Formula; Space group; Functional; Remark; ΔE_mix vs. Fm3̄m AgSbF₆ and Fm3̄m AgSbH₆ [meV/atom]
AgSbH₄F₂; I4/mmm, #139; LDA; doubtful: it includes the strain energy of another functional's geometry; -3.395